Computed values

crystal; symmetry; system; theory; remark; electron affinity [eV]
alpha-ZnP2; P43212; (001) surface, ending in Zn over P, from the bulk band edges; HSE06; -; 3.2
ordered ZnTe0.5Se0.5; P3m1; (10-10) slab, ZnSe termination above ZnTe, from the bulk band edges; r2SCAN+rVV10; -; 4.3
FeBaKO3; Cmce; (001) slab, O termination above Ba, from the bulk band edges; r2SCAN+U; -; 1.1
ordered Ge0.5Si0.5O2; I-4; (112) slab, O termination above 2 O, from the bulk band edges; HSE06; -; 4.1
DyP5; P2_1/m; (010) slab, DyP termination above P, from the bulk band edges; HSE06; 4f levels left out; 4.0
CaPdPt2O6; Cmmm; (131) surface, ending in O over PdPt, from the bulk band edges; HSE06; -; 3.4
SnNa2O3; C2/c; (001) slab, half a plane of Na termination above 3 O, from the bulk band edges; HSE06; -; -0.8
C20H31N8O11V3Zn2; P1; (010) slab, half a plane of H termination above N, from the bulk band edges; r2SCAN+rVV10; -; 3.6
SrLiSb; Pnma; (101) slab, Li termination above Sb, from the bulk band edges; HSE06; -; 2.6
VAgF6; P4_2/mcm; (102) slab, F termination above F and F, from the bulk band edges; HSE06; -; 6.7
Sr3Al4O9; P-1; (100) surface, ending in O over Sr, from the bulk band edges; r2SCAN; -; 0.9
RuSrO4; I4_1/a; (112) slab, O termination above O, from the bulk band edges; HSE06; -; 4.3
ordered Cd0.5Zn0.5Te; R3m; (01-18) slab, CdZnTe termination above Te, from the bulk band edges; r2SCAN+rVV10; -; 4.0
Zn2GeSiN4; I-4; (110) slab, N termination above ZnGe, from the bulk band edges; r2SCAN; -; 3.4
Cu2AgPSe4; I-42m; (110) slab, AgPSe2 termination above Se, from the bulk band edges; HSE06; -; 4.9
CsTmCdTe3; Cmcm; (011) surface, ending in Cd over Te, from the bulk band edges; HSE06; 4f levels left out; 2.8